Relaxed structures from a DFT study of Si on N's site in Al7BN8 (Cm)

They can include metastable forms and reference structures, such as a clean host or a free molecule. Learned potentials proposed many of the starting structures, and made any amorphous part.

A periodic cell (Al42B6N47Si, charge +6, atomic moments summing to 0.4 μB), relaxed in r2SCAN with forces of up to 0.14 eV/Å left:
96
Lattice="9.7657 0 0.0055 4.8829 -9.1373 0.0027 -0.0177 0 -10.5579" pbc="T T T"
N 7.987 -9.106 -10.542
Al 4.685 -6.091 -10.47
N 12.538 -6.11 -10.495
Al 4.84 -3.066 -10.534
N 7.952 -3.072 -10.52
Al 10.367 -6.047 -10.375
Al 9.809 -2.993 -10.442
N 10.205 -7.655 -9.574
Al 12.18 -7.732 -9.559
Al 8.126 -7.58 -9.615
N 5.408 -4.644 -9.641
Al 7.316 -4.523 -9.584
N 5.457 -1.607 -9.601
Al 7.317 -1.611 -9.575
N 10.319 -1.415 -9.586
Al 2.466 -4.452 -9.539
N 10.376 -4.484 -9.546
Al 2.434 -1.367 -9.533
N 7.936 -7.727 -7.781
N 12.78 -7.575 -7.826
N 3.025 -4.697 -7.769
Al 4.929 -4.6 -7.81
N 7.887 -4.473 -7.791
Al 9.794 -4.538 -7.78
N 7.885 -1.709 -7.771
Al 4.927 -1.543 -7.812
Al 9.784 -1.544 -7.806
N 3.014 -1.375 -7.759
Al 4.871 -7.644 -7.68
Al 9.861 -7.642 -7.682
N 5.532 -6.125 -6.999
Al 7.367 -6.104 -6.978
N 10.585 -6.078 -6.989
B 12.194 -6.067 -6.984
N 5.686 -3.08 -7
B 7.298 -3.066 -6.979
Al 2.475 -3.02 -6.952
N 10.406 -3.03 -6.957
B 2.433 -0.058 -6.967
N 0.808 -0.011 -7.009
Al 7.355 -0.09 -6.95
N 5.53 -0.045 -6.945
N 12.753 -6.189 -5.5
N 7.832 -3.074 -5.376
N 2.937 -0.053 -5.4
Al 4.879 -6.124 -5.27
Al 9.726 -3.049 -5.256
N 7.982 -6.125 -5.235
Al 9.847 -6.09 -5.223
N 3.149 -3.065 -5.243
Al 5.019 -3.075 -5.241
Al 0.095 -0.059 -5.238
N 7.996 -0.057 -5.241
Al 4.833 -0.049 -5.25
Al 2.525 -4.648 -4.609
Al 7.306 -7.651 -4.456
Al 12.192 -7.699 -4.434
Al 7.379 -4.619 -4.398
N 10.407 -4.54 -4.388
Al 7.323 -1.531 -4.36
N 5.436 -7.629 -4.344
N 10.323 -7.647 -4.348
N 5.496 -4.64 -4.312
Al 2.461 -1.604 -4.347
N 10.355 -1.58 -4.303
N 5.445 -1.527 -4.318
N 2.877 -4.817 -2.744
Al 4.765 -7.763 -2.647
Al 9.769 -7.689 -2.623
N 7.822 -7.605 -2.577
Al 4.734 -4.569 -2.64
Al 10.793 -4.371 -2.643
Al 4.916 -1.587 -2.564
Al 9.747 -1.516 -2.577
N 12.656 -7.898 -2.531
N 7.845 -1.456 -2.494
N 7.883 -4.808 -2.398
N 2.995 -1.652 -2.424
Si 7.021 -6.27 -1.78
Al 12.273 -6.297 -1.763
B 7.244 -0.085 -1.77
N 5.329 -6.197 -1.68
N 10.203 -5.949 -1.683
N 5.445 -3.142 -1.714
Al 7.286 -3.049 -1.661
N 0.58 0.001 -1.684
Al 2.415 -0.028 -1.67
N 5.637 -0.029 -1.737
N 10.639 -2.891 -1.59
B 8.842 -5.448 -1.461
B 2.352 -2.58 -1.408
N 8.006 -6.011 -0.248
N 2.958 -2.932 -0.058
N 7.756 -0.045 -0.102
Al 5.02 -0.126 0.001
Al 9.606 -0.101 -0.039

A periodic cell (Al42B6N47Si, charge -1), relaxed in r2SCAN with forces of up to 0.16 eV/Å left:
96
Lattice="9.7657 0 0.0055 4.8829 -9.1373 0.0027 -0.0177 0 -10.5579" pbc="T T T"
Al 4.979 -6.104 -10.551
N 12.878 -6.089 -10.533
N 7.995 -3.05 -10.536
Al 9.862 -3.034 -10.549
N 3.126 -0.001 -10.537
Al 5.005 0 -10.481
N 5.485 -7.647 -9.68
Al 7.348 -7.638 -9.687
N 10.352 -7.503 -9.722
N 5.469 -1.634 -9.725
Al 2.466 -1.501 -9.689
N 10.369 -1.489 -9.678
Al 12.232 -7.573 -9.605
Al 2.475 -4.601 -9.649
N 5.481 -4.579 -9.639
N 10.364 -4.557 -9.637
Al 7.358 -4.538 -9.646
Al 7.349 -1.566 -9.609
Al 9.72 -7.4 -7.978
Al 4.839 -1.735 -7.98
Al 5.03 -7.574 -7.887
Al 4.949 -4.63 -7.861
Al 9.831 -4.507 -7.859
Al 9.912 -1.562 -7.885
N 7.809 -7.691 -7.844
N 12.922 -7.408 -7.821
N 3.046 -4.679 -7.813
N 7.93 -4.463 -7.811
N 8.038 -1.732 -7.826
N 2.928 -1.451 -7.848
N 5.691 -9.136 -7.024
Si 10.482 -9.135 -6.995
N 5.549 -6.093 -6.966
Al 7.368 -6.072 -6.967
B 12.241 -6.08 -7.016
N 10.606 -5.989 -7.038
Al 2.484 -3.068 -6.97
N 5.725 -3.145 -7.04
B 7.355 -3.061 -7.019
N 10.43 -3.042 -6.963
B 2.428 0 -7.023
Al 7.74 -0.002 -6.964
N 12.733 -6.099 -5.397
N 7.85 -3.042 -5.4
Al 4.865 -6.088 -5.272
N 8.034 -6.089 -5.255
Al 9.92 -6.125 -5.275
N 3.152 -3.049 -5.259
Al 5.038 -3.011 -5.277
Al 9.747 -3.05 -5.269
N 2.864 -0.001 -5.327
Al 0.258 0 -5.21
N 8.175 -0.001 -5.167
Al 4.766 0 -5.025
Al 12.252 -7.674 -4.369
N 5.495 -4.587 -4.374
Al 7.373 -4.596 -4.376
Al 2.491 -4.544 -4.379
N 10.379 -4.549 -4.371
Al 7.371 -1.466 -4.371
N 5.511 -7.547 -4.33
Al 7.37 -7.544 -4.332
Al 2.486 -1.594 -4.335
N 10.394 -1.589 -4.327
N 10.376 -7.602 -4.239
N 5.495 -1.533 -4.242
Al 4.939 -7.624 -2.575
Al 4.952 -4.568 -2.608
Al 9.835 -4.569 -2.605
Al 9.823 -1.513 -2.573
N 12.796 -7.739 -2.498
Al 9.839 -7.582 -2.5
N 7.919 -7.482 -2.492
N 7.918 -4.692 -2.532
N 3.036 -4.448 -2.535
N 3.035 -1.658 -2.497
Al 4.956 -1.555 -2.503
N 7.915 -1.401 -2.501
N 10.58 -9.136 -1.693
N 5.697 -6.09 -1.742
B 7.328 -6.084 -1.719
Al 12.261 -6.089 -1.7
N 10.428 -6.043 -1.715
B 2.446 -3.056 -1.722
N 5.545 -3.092 -1.718
Al 7.378 -3.051 -1.702
N 10.58 -3.046 -1.74
N 0.652 0.001 -1.724
Al 2.495 -0.001 -1.701
B 7.322 -0.001 -1.695
N 7.856 -6.075 -0.136
N 2.974 -3.066 -0.139
N 7.844 -0.001 -0.091
Al 9.752 -6.027 -0.031
Al 4.87 -3.111 -0.034
Al 9.738 0 -0.008

A periodic cell (Al42B6N47Si, charge +1), relaxed in r2SCAN with forces of up to 0.34 eV/Å left:
96
Lattice="9.7657 0 0.0055 4.8829 -9.1373 0.0027 -0.0177 0 -10.5579" pbc="T T T"
N 8.046 -9.117 -10.51
Al 5.025 -6.067 -10.534
N 12.918 -6.03 -10.545
Al 9.956 -3.032 -10.543
Al 5.041 -0.004 -10.496
Al 7.53 -1.433 -9.95
N 5.674 -1.619 -9.789
N 10.39 -7.532 -9.688
Al 12.258 -7.521 -9.689
N 10.409 -1.463 -9.65
N 5.484 -7.616 -9.625
Al 7.367 -7.629 -9.637
Al 2.493 -4.563 -9.645
N 10.382 -4.578 -9.621
N 5.527 -4.53 -9.588
Al 7.414 -4.536 -9.638
Al 2.528 -1.444 -9.62
N 7.915 -1.31 -8.103
Al 6.162 -2.004 -8.028
Al 4.896 -7.612 -7.865
Al 9.832 -7.511 -7.922
Al 9.78 -1.47 -7.902
N 7.875 -7.713 -7.791
N 12.74 -7.377 -7.814
Al 4.903 -4.684 -7.849
N 3.02 -4.616 -7.791
Al 9.894 -4.53 -7.839
N 7.983 -4.535 -7.728
N 3.026 -1.197 -7.716
Si 4.718 -0.578 -7.215
Al 12.181 -9.013 -7.086
N 5.633 -9.11 -7.007
N 5.503 -6.158 -6.975
N 10.582 -6.055 -6.989
B 12.198 -6.046 -6.978
N 10.408 -2.967 -7.015
Al 2.508 -2.946 -6.973
B 7.204 -9.068 -6.944
Al 7.339 -6.174 -6.934
N 5.89 -3.413 -6.867
B 7.319 -3.655 -6.664
N 12.719 -6.076 -5.409
N 7.894 -3.161 -5.352
Al 4.952 -9.13 -5.256
N 7.693 -9.106 -5.264
Al 4.84 -6.088 -5.263
Al 9.782 -3.06 -5.274
N 7.908 -0.014 -5.342
N 7.973 -6.115 -5.215
Al 9.857 -6.102 -5.235
N 3.111 -3.008 -5.247
Al 4.984 -3.015 -5.226
Al 4.736 -0.034 -5.057
Al 12.222 -7.639 -4.389
Al 2.492 -4.529 -4.372
N 10.384 -4.549 -4.363
N 10.3 -1.551 -4.35
Al 7.359 -1.511 -4.371
N 5.41 -7.581 -4.338
Al 7.288 -7.568 -4.291
N 10.347 -7.636 -4.326
Al 7.341 -4.664 -4.273
N 5.466 -4.601 -4.336
Al 2.417 -1.552 -4.315
N 5.506 -1.538 -4.255
N 12.779 -7.714 -2.562
Al 4.924 -7.615 -2.564
Al 4.938 -4.564 -2.571
Al 9.853 -4.562 -2.583
Al 9.822 -1.5 -2.563
Al 9.833 -7.58 -2.541
N 7.914 -7.471 -2.481
N 7.935 -4.716 -2.493
N 3.035 -4.418 -2.525
N 3.04 -1.648 -2.495
Al 4.97 -1.551 -2.509
N 7.921 -1.399 -2.531
B 12.225 -9.062 -1.762
N 5.568 -9.123 -1.735
Al 7.406 -9.131 -1.681
N 10.59 -9.115 -1.721
N 5.709 -6.089 -1.726
B 7.343 -6.097 -1.699
N 10.436 -6.06 -1.717
Al 12.27 -6.061 -1.711
N 5.56 -3.086 -1.708
Al 7.395 -3.07 -1.716
B 2.464 -3.02 -1.734
N 10.613 -3.029 -1.744
N 12.815 -9.009 -0.248
N 7.873 -6.082 -0.098
N 3.009 -3.013 -0.085
Al 4.941 -9.09 -0.025
Al 9.77 -6.053 -0.019
Al 4.904 -3.071 -0.011
N 8.104 -3.063 -0.005

A periodic cell (Al42B6N47Si, charge +3), relaxed in r2SCAN with forces of up to 0.17 eV/Å left:
96
Lattice="9.7657 0 0.0055 4.8829 -9.1373 0.0027 -0.0177 0 -10.5579" pbc="T T T"
N 8.014 -9.113 -10.538
Al 9.882 -9.101 -10.514
Al 5.011 -6.077 -10.522
N 12.911 -6.101 -10.511
Al 4.884 -3.008 -10.534
Al 7.341 -7.645 -9.652
Al 2.543 -4.565 -9.747
Al 7.383 -4.578 -9.723
N 10.459 -4.599 -9.746
Al 7.367 -1.584 -9.735
Al 2.475 -1.471 -9.716
N 10.38 -1.481 -9.691
N 5.465 -7.626 -9.606
N 10.347 -7.565 -9.571
Al 12.237 -7.569 -9.606
N 5.498 -4.51 -9.596
N 5.492 -1.495 -9.552
Al 10.272 -4.854 -7.977
N 8.256 -4.68 -7.976
N 8.166 -2.076 -8.015
Al 4.856 -4.547 -7.859
Al 10.01 -1.425 -7.922
N 7.861 -7.759 -7.773
Al 9.75 -7.683 -7.817
Al 4.925 -7.561 -7.837
N 2.895 -4.667 -7.822
N 2.878 -1.37 -7.797
Al 4.786 -1.379 -7.839
N 12.76 -7.509 -7.728
B 8.747 -3.362 -7.681
N 10.18 -3.153 -7.066
N 5.645 -9.082 -6.972
B 7.257 -9.069 -6.965
Al 7.384 -6.082 -6.995
N 5.527 -6.018 -7.001
Al 2.433 -3.04 -6.986
N 5.423 -2.949 -6.967
N 10.62 -6.258 -6.911
B 12.199 -6.198 -6.88
Al 12.013 -8.953 -6.761
Si 6.982 -2.211 -6.68
N 7.795 -9.09 -5.402
N 12.731 -6.059 -5.37
Al 4.865 -6.039 -5.262
N 7.963 -6.024 -5.263
Al 4.946 -9.065 -5.218
Al 9.651 -9.072 -5.213
Al 9.823 -6.067 -5.21
N 2.97 -3.007 -5.25
Al 4.819 -3.007 -5.164
Al 9.707 -3.011 -5.188
N 7.806 -2.912 -5.245
N 12.848 -9.026 -5.145
N 10.325 -4.519 -4.355
N 10.313 -1.492 -4.36
N 5.424 -1.439 -4.36
N 10.343 -7.608 -4.336
Al 12.23 -7.554 -4.26
N 5.463 -7.528 -4.343
Al 7.325 -7.517 -4.348
Al 7.303 -4.558 -4.333
Al 2.432 -4.518 -4.333
N 5.43 -4.527 -4.343
Al 2.411 -1.498 -4.342
Al 7.318 -1.349 -4.213
Al 4.936 -7.582 -2.557
Al 9.804 -7.584 -2.55
Al 9.808 -4.564 -2.563
Al 9.817 -1.467 -2.553
N 12.787 -7.708 -2.459
N 7.898 -7.463 -2.53
N 7.894 -4.679 -2.528
Al 4.925 -4.527 -2.545
N 3.012 -4.416 -2.512
N 3.005 -1.617 -2.53
Al 4.908 -1.496 -2.541
N 7.899 -1.34 -2.444
B 2.442 -3.016 -1.752
N 10.58 -3.016 -1.762
N 5.529 -9.095 -1.71
Al 7.364 -9.1 -1.703
N 10.572 -9.108 -1.707
B 12.204 -9.105 -1.678
N 5.694 -6.055 -1.722
B 7.318 -6.08 -1.73
N 10.414 -6.078 -1.719
Al 12.253 -6.067 -1.668
N 5.528 -3.003 -1.7
Al 7.365 -3.037 -1.723
N 12.732 -9.121 -0.068
N 7.855 -6.113 -0.149
N 3.014 -3.005 -0.145
Al 4.865 -9.1 -0.006
Al 9.752 -6.097 -0.019
N 8.029 -3.076 -0.023
Al 9.908 -3.044 -0.019

A periodic cell (Al42B6N47Si, atomic moments summing to 0.4 μB), relaxed in r2SCAN with forces of up to 0.27 eV/Å left:
96
Lattice="9.7657 0 0.0055 4.8829 -9.1373 0.0027 -0.0177 0 -10.5579" pbc="T T T"
N 8.043 -9.123 -10.505
Al 5.015 -6.072 -10.536
N 12.91 -6.038 -10.54
Al 9.953 -3.044 -10.546
Al 5.047 -0.022 -10.458
Al 7.563 -1.449 -9.937
N 5.723 -1.642 -9.824
N 10.394 -7.536 -9.672
Al 12.257 -7.528 -9.662
N 10.381 -1.467 -9.667
N 5.477 -7.62 -9.635
Al 7.361 -7.629 -9.632
Al 2.501 -4.564 -9.639
N 10.39 -4.582 -9.621
N 5.522 -4.544 -9.602
Al 7.408 -4.536 -9.63
Al 2.496 -1.449 -9.62
N 7.927 -1.295 -8.09
Al 6.162 -1.947 -8.024
Al 4.9 -7.588 -7.864
Al 9.823 -7.59 -7.889
Al 4.909 -4.66 -7.855
Al 9.78 -1.47 -7.897
N 7.819 -7.693 -7.8
N 12.769 -7.362 -7.804
N 3.022 -4.605 -7.792
Al 9.891 -4.55 -7.839
N 7.987 -4.539 -7.73
N 2.877 -1.232 -7.734
Si 4.606 -0.613 -7.29
N 5.596 -9.093 -7
B 7.156 -9.072 -6.971
Al 12.172 -8.993 -7.018
N 5.498 -6.13 -6.967
N 10.581 -6.072 -6.993
B 12.199 -6.065 -6.982
Al 2.478 -2.95 -6.975
N 10.383 -2.985 -7.01
Al 7.332 -6.165 -6.934
N 5.911 -3.395 -6.887
B 7.328 -3.643 -6.679
N 12.718 -6.078 -5.399
N 7.897 -3.161 -5.353
N 7.684 -9.101 -5.264
Al 4.84 -6.078 -5.259
Al 9.782 -3.064 -5.27
N 3.113 -3.011 -5.252
Al 4.99 -2.982 -5.262
N 7.983 -0.008 -5.289
Al 4.985 -9.123 -5.232
N 7.981 -6.11 -5.216
Al 9.866 -6.107 -5.241
Al 4.767 -0.02 -5.132
Al 12.23 -7.648 -4.381
N 10.387 -4.554 -4.358
Al 2.496 -4.526 -4.374
Al 7.37 -1.5 -4.373
N 5.433 -7.56 -4.33
Al 7.308 -7.567 -4.29
N 10.352 -7.633 -4.319
Al 7.341 -4.658 -4.28
N 5.466 -4.579 -4.35
N 10.322 -1.562 -4.345
Al 2.438 -1.546 -4.321
N 5.515 -1.517 -4.269
Al 4.933 -7.611 -2.565
Al 4.941 -4.561 -2.584
Al 9.854 -4.567 -2.581
Al 9.831 -1.505 -2.565
N 12.786 -7.71 -2.55
Al 9.836 -7.589 -2.537
N 7.919 -7.468 -2.474
N 7.936 -4.714 -2.496
N 3.038 -4.423 -2.524
N 3.049 -1.649 -2.496
Al 4.98 -1.539 -2.52
N 7.929 -1.406 -2.528
N 5.575 -9.123 -1.74
Al 7.415 -9.132 -1.68
N 10.593 -9.113 -1.707
B 12.225 -9.061 -1.746
N 5.709 -6.084 -1.726
B 7.348 -6.096 -1.695
N 10.435 -6.063 -1.71
Al 12.269 -6.063 -1.705
N 5.557 -3.086 -1.723
Al 7.393 -3.067 -1.714
B 2.472 -3.021 -1.734
N 10.619 -3.033 -1.743
N 12.817 -9.012 -0.243
N 7.874 -6.082 -0.097
N 3.011 -3.014 -0.088
Al 4.936 -9.088 -0.033
Al 9.775 -6.066 -0.004
Al 4.914 -3.071 -0.016
N 8.113 -3.084 -0.012

A periodic cell (Al42B6N47Si, charge +2, atomic moments summing to 0.4 μB), relaxed in r2SCAN with forces of up to 0.20 eV/Å left:
96
Lattice="9.7657 0 0.0055 4.8829 -9.1373 0.0027 -0.0177 0 -10.5579" pbc="T T T"
N 8.006 -9.106 -10.539
Al 9.876 -9.099 -10.511
Al 5.005 -6.082 -10.523
N 12.904 -6.107 -10.517
Al 4.872 -3.019 -10.532
Al 2.541 -4.564 -9.755
N 10.456 -4.587 -9.751
Al 7.383 -4.564 -9.715
Al 2.496 -1.466 -9.693
Al 7.333 -1.542 -9.667
N 10.39 -1.475 -9.677
N 5.474 -7.625 -9.606
Al 7.35 -7.637 -9.647
Al 12.228 -7.578 -9.579
N 10.334 -7.536 -9.606
N 5.495 -4.52 -9.597
N 5.448 -1.518 -9.582
Al 10.301 -4.859 -7.977
N 8.276 -4.701 -7.974
N 8.17 -2.119 -7.98
Al 4.855 -4.548 -7.859
Al 9.992 -1.431 -7.913
N 7.877 -7.762 -7.772
Al 9.784 -7.709 -7.836
Al 4.937 -7.549 -7.835
N 2.895 -4.638 -7.832
N 2.916 -1.349 -7.784
Al 4.875 -1.315 -7.809
N 12.802 -7.424 -7.716
B 8.761 -3.39 -7.658
N 10.195 -3.161 -7.056
N 5.653 -9.085 -6.98
B 7.277 -9.08 -6.969
Al 7.404 -6.09 -6.992
N 5.548 -6.013 -6.998
Al 2.459 -3.015 -6.988
N 5.418 -2.972 -6.967
Al 11.965 -8.964 -6.893
N 10.633 -6.265 -6.913
B 12.222 -6.198 -6.882
Si 6.963 -2.215 -6.666
N 7.799 -9.095 -5.39
N 12.738 -6.048 -5.364
Al 4.871 -6.043 -5.264
N 7.967 -6.028 -5.253
Al 4.927 -9.069 -5.238
Al 9.682 -9.112 -5.237
N 12.825 -9.036 -5.22
Al 9.829 -6.083 -5.214
N 2.97 -3.006 -5.242
Al 4.822 -3.009 -5.159
Al 9.705 -3.015 -5.185
N 7.805 -2.924 -5.233
Al 7.331 -7.532 -4.351
N 10.323 -4.526 -4.355
N 10.307 -1.491 -4.362
N 10.339 -7.622 -4.335
Al 12.225 -7.573 -4.299
N 5.461 -7.54 -4.35
Al 7.302 -4.56 -4.325
Al 2.431 -4.518 -4.332
N 5.428 -4.536 -4.338
Al 2.412 -1.492 -4.34
N 5.408 -1.467 -4.305
Al 7.299 -1.344 -4.233
Al 4.929 -7.586 -2.566
Al 9.804 -7.589 -2.556
Al 9.802 -4.561 -2.565
Al 9.807 -1.464 -2.557
N 12.781 -7.712 -2.484
N 7.893 -7.462 -2.527
N 7.888 -4.672 -2.518
Al 4.92 -4.53 -2.545
N 3.006 -4.416 -2.51
N 2.991 -1.616 -2.52
Al 4.898 -1.503 -2.518
N 7.893 -1.335 -2.457
N 10.566 -3.012 -1.759
N 5.519 -9.094 -1.707
Al 7.355 -9.098 -1.699
N 10.567 -9.108 -1.702
B 12.201 -9.106 -1.679
N 5.687 -6.06 -1.725
B 7.314 -6.077 -1.726
N 10.41 -6.074 -1.731
Al 12.248 -6.077 -1.675
B 2.432 -3.013 -1.742
N 5.522 -3.015 -1.692
Al 7.359 -3.022 -1.707
N 7.85 -6.098 -0.151
N 12.729 -9.114 -0.081
N 3.002 -3.005 -0.149
Al 14.627 -9.1 0.007
Al 9.747 -6.08 -0.032
N 8.014 -3.042 0.002
Al 9.895 -3.027 -0.01

A periodic cell (Al42B6N47Si, charge +5), relaxed in r2SCAN with forces of up to 0.17 eV/Å left:
96
Lattice="9.7657 0 0.0055 4.8829 -9.1373 0.0027 -0.0177 0 -10.5579" pbc="T T T"
Al 9.877 -9.082 -10.542
Al 4.998 -6.075 -10.536
Al 9.718 -6.07 -10.546
N 12.894 -6.085 -10.533
N 7.994 -3.02 -10.515
Al 2.518 -4.499 -9.892
Al 2.503 -1.46 -9.835
N 10.397 -4.58 -9.662
Al 7.316 -4.515 -9.71
Al 7.321 -1.528 -9.712
N 10.394 -1.47 -9.68
N 5.452 -7.619 -9.596
Al 7.333 -7.615 -9.649
N 10.359 -7.56 -9.589
Al 12.231 -7.551 -9.638
N 5.451 -4.497 -9.625
N 5.441 -1.495 -9.579
N 2.878 -4.363 -8.026
Al 9.788 -7.646 -7.865
Al 10.777 -4.743 -7.896
Al 4.745 -4.551 -7.929
Al 4.789 -1.352 -7.869
Al 0.773 -1.318 -7.91
N 7.907 -7.681 -7.756
Al 4.935 -7.516 -7.84
N 7.9 -4.263 -7.771
N 7.945 -1.799 -7.784
N 2.836 -1.283 -7.826
N 12.759 -7.559 -7.702
B 8.849 -3.09 -7.714
N 10.19 -3.051 -7.119
N 5.494 -5.961 -7.014
Al 7.356 -6.037 -6.965
N 5.321 -2.953 -6.951
Al 2.626 -2.922 -6.968
Al 7.464 -0.096 -6.974
N 5.695 -8.96 -6.916
B 7.301 -8.92 -6.892
N 10.642 -6.281 -6.893
Si 7.009 -3.027 -6.811
B 12.114 -6.587 -6.682
N 7.847 -9.087 -5.408
N 12.717 -6.177 -5.373
Al 4.861 -6.079 -5.261
Al 4.93 -9.095 -5.2
Al 9.711 -9.12 -5.198
Al 9.793 -6.097 -5.19
N 7.94 -6.044 -5.244
N 2.965 -3.036 -5.225
N 7.75 -3.035 -5.236
Al 9.688 -3.038 -5.194
N 7.921 -0.035 -5.236
Al 4.807 -3.03 -5.103
N 10.311 -4.544 -4.37
N 10.3 -1.524 -4.372
Al 12.214 -7.688 -4.268
N 5.451 -7.566 -4.338
N 10.341 -7.638 -4.341
Al 7.324 -7.542 -4.327
N 5.408 -4.574 -4.336
Al 12.176 -4.569 -4.334
Al 2.402 -1.505 -4.341
N 5.424 -1.48 -4.343
Al 7.282 -4.63 -4.244
Al 7.293 -1.458 -4.232
Al 9.809 -4.569 -2.552
N 2.991 -1.603 -2.553
Al 9.805 -1.476 -2.551
N 12.779 -7.75 -2.482
Al 4.931 -7.595 -2.549
Al 9.797 -7.583 -2.544
N 7.892 -7.441 -2.515
N 7.893 -4.686 -2.471
Al 4.901 -4.543 -2.537
N 2.993 -4.437 -2.538
Al 4.898 -1.499 -2.538
N 7.892 -1.361 -2.462
B 2.428 -3 -1.785
N 10.56 -3.02 -1.754
N 5.519 -9.106 -1.703
Al 7.353 -9.081 -1.719
N 10.57 -9.114 -1.72
B 12.193 -9.118 -1.701
N 5.689 -6.063 -1.721
B 7.307 -6.064 -1.714
N 10.402 -6.079 -1.697
Al 12.238 -6.096 -1.701
N 5.529 -3.014 -1.72
Al 7.363 -3.027 -1.691
N 3.003 -2.974 -0.256
N 12.723 -9.109 -0.066
N 7.842 -6.068 -0.079
N 8.031 -9.066 0.002
Al 14.618 -9.097 0.004
Al 4.886 -3.002 -0.017
Al 9.887 -3.029 0.001

A periodic cell (Al42B6N47Si, charge +4, atomic moments summing to 0.6 μB), relaxed in r2SCAN with forces of up to 0.43 eV/Å left:
96
Lattice="9.7657 0 0.0055 4.8829 -9.1373 0.0027 -0.0177 0 -10.5579" pbc="T T T"
N 8.007 -9.067 -10.545
Al 9.869 -9.088 -10.534
Al 4.996 -6.064 -10.536
Al 9.724 -6.075 -10.543
N 12.897 -6.078 -10.532
N 7.971 -3.024 -10.533
Al 9.849 -3.032 -10.481
Al 2.545 -4.482 -9.88
N 10.438 -4.612 -9.666
Al 7.307 -4.516 -9.703
Al 7.338 -1.52 -9.719
Al 2.485 -1.427 -9.725
N 10.39 -1.436 -9.673
N 5.449 -7.605 -9.601
Al 7.331 -7.608 -9.647
N 10.361 -7.567 -9.586
Al 12.233 -7.546 -9.635
N 5.438 -4.489 -9.626
N 5.468 -1.491 -9.582
N 2.895 -4.305 -8.017
Al 9.77 -7.634 -7.867
Al 10.811 -4.739 -7.889
Al 4.759 -4.521 -7.908
B 8.932 -3.233 -7.911
Al 4.851 -1.38 -7.857
Al 10.018 -1.363 -7.917
N 7.895 -7.678 -7.768
Al 4.943 -7.536 -7.834
N 7.87 -4.32 -7.787
N 7.999 -1.734 -7.799
N 2.954 -1.225 -7.794
N 12.759 -7.556 -7.698
N 5.678 -9.043 -6.961
B 7.309 -9.03 -6.964
N 5.478 -5.975 -7.014
Al 7.342 -6.042 -6.968
N 10.219 -3.093 -7.042
N 5.433 -2.951 -6.957
Al 2.498 -2.836 -6.986
Al 7.361 -0.07 -6.951
N 10.647 -6.28 -6.89
Si 7.131 -3.026 -6.827
B 12.117 -6.586 -6.679
N 7.838 -9.099 -5.41
N 12.716 -6.175 -5.368
Al 4.858 -6.078 -5.264
N 2.979 -3.028 -5.253
Al 4.942 -9.11 -5.218
Al 9.698 -9.123 -5.195
Al 9.798 -6.092 -5.183
N 7.944 -6.049 -5.246
Al 9.715 -3.051 -5.186
N 7.792 -3.034 -5.227
N 7.925 -0.028 -5.236
Al 4.828 -3.026 -5.15
N 5.452 -7.571 -4.353
N 10.306 -1.526 -4.353
Al 12.215 -7.688 -4.266
Al 7.326 -7.555 -4.341
N 10.339 -7.642 -4.34
N 5.41 -4.569 -4.343
Al 7.289 -4.627 -4.253
N 10.325 -4.553 -4.341
Al 12.189 -4.552 -4.337
Al 2.41 -1.511 -4.341
N 5.43 -1.483 -4.347
Al 7.304 -1.458 -4.241
Al 4.935 -7.592 -2.561
N 12.781 -7.743 -2.482
Al 9.794 -7.584 -2.544
N 7.89 -7.447 -2.519
N 7.895 -4.686 -2.478
Al 9.817 -4.563 -2.531
Al 4.9 -4.537 -2.544
N 2.995 -4.43 -2.53
N 2.99 -1.602 -2.546
Al 4.898 -1.5 -2.543
Al 9.807 -1.481 -2.536
N 7.891 -1.358 -2.465
N 5.522 -9.098 -1.711
Al 7.355 -9.087 -1.707
N 10.567 -9.114 -1.717
B 12.195 -9.115 -1.697
N 5.688 -6.06 -1.726
B 7.311 -6.062 -1.714
N 10.403 -6.086 -1.694
Al 12.24 -6.089 -1.698
B 2.42 -2.975 -1.75
N 5.522 -3.012 -1.722
Al 7.357 -3.028 -1.7
N 10.552 -3.015 -1.71
N 2.998 -2.935 -0.225
N 12.729 -9.098 -0.08
N 7.842 -6.064 -0.093
Al 4.862 -9.081 -0.012
Al 4.883 -2.986 -0.013
